[HSE06 hybrid DFT] CsLiTl2Cl8 (R32): calculated band gap = 3.50 eV
[HSE06 hybrid DFT] Rb2RuCl4F2 (C2/m): calculated minimum vertical gap between the valence and conduction bands = 2.33 eV
[r2SCAN meta-GGA] In₂NiY₅ (Pbam, No. 55): minimum Y–Ni interatomic distance = 2.70 Å, minimum Y–In interatomic distance = 3.17 Å
[r2SCAN+rVV10] ZrTlNaCl₆ (P3̄1c, No. 163): calculated band gap = 3.06 eV
[r2SCAN meta-GGA] InZr₆C (R3̄, No. 148) (remark: metallic, and in good metals electrons carry most of the heat): ratio of bulk modulus to shear modulus = 2.30, compressional wave velocity = 5.03 km/s, speed of sound (transverse waves) = 2.64 km/s, mean sound speed = 2.95 km/s, Debye characteristic temperature = 318 K, amorphous limit of the lattice thermal conductivity = 0.75 W/m-K
[r2SCAN meta-GGA] AlZnRh₄Sc₂ (P4/mmm, No. 123): mean atoms-in-molecules (AIM) basin volume for Sc = 9.3 Å³, mean atoms-in-molecules (AIM) basin volume for Rh = 20.1 Å³, mean atoms-in-molecules (AIM) basin volume for Zn = 12.2 Å³, mean atoms-in-molecules (AIM) basin volume for Al = 7.1 Å³
[r2SCAN+rVV10] BaGeAs₂ (C2/c, No. 15): formation energy = -0.75 eV atom⁻¹
[HSE06 hybrid DFT] CuYCaTe₃ (Cmcm, No. 63): calculated band gap = 1.13 eV
[r2SCAN meta-GGA] Ga₃Au₂IrZrHf₂ (Amm2, No. 38): ⟨q_Bader⟩(Hf) = 1.78 e, ⟨q_Bader⟩(Zr) = 1.72 e, ⟨q_Bader⟩(Ir) = -1.86 e, ⟨q_Bader⟩(Au) = -2.00 e, ⟨q_Bader⟩(Ga) = 0.19 e
[r2SCAN+U] CeMnO(AsO4) (C2/c): magnetic moment on the cerium atom = 0.94 μ_B, magnetic moment on the manganese atom = 3.89 μ_B
[r2SCAN meta-GGA] Cs3Rh2O4 (Cmcm): minimum Rh–O interatomic distance = 1.99 Å, minimum Cs–O interatomic distance = 2.92 Å
[r2SCAN+rVV10 shifted to the HSE06 gap] SiSeS (Cmmm): direct absorption edge (α = 1 μm⁻¹) = 3.40 eV, calculated energy difference ΔE (absorption onset minus band gap) = 0.36 eV, direct absorption edge (α = 10 μm⁻¹) = 3.72 eV, α_dir(589 nm) = 0.00 per μm, limiting efficiency of a 0.5-micrometre-thick solar cell based on the direct absorption spectrum = 1.9 %
[r2SCAN meta-GGA] AlCoCuSe₄ (P4₁22, No. 91): G = 31.2 GPa, E = 83.6 GPa, Poisson coefficient = 0.34, ρ = 5.81 g/cc, incompressibility K = 87.8 GPa, universal anisotropic index = 0.01
[r2SCAN+rVV10] HfTlKCl₆ (P3̄1c, No. 163): minimum Hf–Cl interatomic distance = 2.46 Å, minimum K–Cl interatomic distance = 3.10 Å, minimum Tl–Cl interatomic distance = 3.17 Å
[r2SCAN meta-GGA] BaMg2Cu (Cmcm): plasma frequency ωp = 3.58 eV, vF,rms = 4.74 ×10⁵ m/s, interconnect figure of merit ρλ = 20.1 ×10⁻¹⁶ Ω m², lowest plasma frequency ωp = 2.52 eV, maximum plasma frequency = 4.30 eV, ρλ product along the best axis = 14.2 ×10⁻¹⁶ Ω m²
[r2SCAN+U+rVV10] Cs3VCl7 (P4/mbm): ΔE_hull = 31 meV per atom, ρ = 3.37 g/cc
[r2SCAN+rVV10] CuLa₂CsTeS₃ (Cmcm, No. 63): Cs 5p PDOS per atom integrated over occupied states = 6.0, occupied Cs 5p band center relative to the valence band maximum = -8.04 eV, La 5d PDOS per atom integrated over occupied states = 1.9, La 4f PDOS per atom integrated over occupied states = 0.2, occupied La 4f band center relative to the valence band maximum = -1.45 eV, Cu 3d PDOS per atom integrated over occupied states = 9.7
[r2SCAN meta-GGA] FrOH·H₂O (Cmc2₁, No. 36): formation energy = -1.26 eV atom⁻¹
[r2SCAN meta-GGA] In₅Zn₃ (Cmmm, No. 65): ε2^inter(3 eV) = 3.8, ε2^inter(5 eV) = 0.80
[r2SCAN meta-GGA] In₂Pd₃Sb (Cmcm, No. 63): mean atoms-in-molecules (AIM) basin volume for Pd = 20.0 Å³, mean atoms-in-molecules (AIM) basin volume for In = 19.6 Å³, mean atoms-in-molecules (AIM) basin volume for Sb = 22.3 Å³
[r2SCAN meta-GGA] Cu₂Ti₃Zr (P4mm, No. 99): minimum Ti–Cu interatomic distance = 2.63 Å, minimum Zr–Cu interatomic distance = 2.92 Å
[r2SCAN+rVV10] C14H14BrNO2 (Cc): N-site Vzz = -5.77 ×10²¹ V/m², (Vxx − Vyy)/Vzz at the N site = 0.27, size of the N NMR quadrupolar coupling CQ = 2.85 MHz, highest NQR transition frequency for N = 2.33 MHz, Br-site Vzz = 70.6 ×10²¹ V/m², (Vxx − Vyy)/Vzz at the Br site = 0.03
[r2SCAN meta-GGA] CaPd8 (I4/mmm): ε2^inter(3 eV) = 9.3, ε2^inter(5 eV) = 5.9
[r2SCAN meta-GGA] Y2ScSbO7 (Imma): energy offset between the first and second valence bands = 0.40 eV
[r2SCAN meta-GGA] RbLiSiH6 (P312): size of the H NMR quadrupolar coupling CQ = 0.063 MHz, highest NQR transition frequency for H = 0.052 MHz
[HSE06 hybrid DFT] Ti₂MnS₆ (C2/m, No. 12): calculated band gap = 0.60 eV
[r2SCAN+rVV10] C₁₂N₂Br₂F₈ (P2₁/c, No. 14): C 2p PDOS per atom integrated over occupied states = 2.3, occupied C 2p band center relative to the valence band maximum = -5.95 eV, N 2p PDOS per atom integrated over occupied states = 3.2, occupied N 2p band center relative to the valence band maximum = -4.19 eV, Br 4p PDOS per atom integrated over occupied states = 4.9, occupied Br 4p band center relative to the valence band maximum = -2.75 eV
[r2SCAN meta-GGA] Hf2FeSi (Cmcm): N(EF) including spin-orbit coupling = 0.45 per eV per atom, atomization energy per atom with SOC = 5.84 eV atom⁻¹
[r2SCAN+U] PdNi₃Cs₂F₁₂ (R3̄m, No. 166): F 2p PDOS per atom integrated over occupied states = 5.7, occupied F 2p band center relative to the valence band maximum = -3.70 eV
[r2SCAN meta-GGA] Sr2Rh5B4 (Fmmm): reflectance at 450 nm = 41 %, reflectance at 550 nm = 46 %, reflectance at 633 nm = 53 %, reflectance at 650 nm = 54 %
[r2SCAN meta-GGA] Ga₂Au₅Ca (Immm, No. 71): spectral width of the indefinite-permittivity range = 0.00 eV, average interband ε₂ between 800 and 2500 nm = 42
[r2SCAN+rVV10] HfKH₂Cl₈ (P1̄, No. 2): effective mass of electrons = 17.00 m₀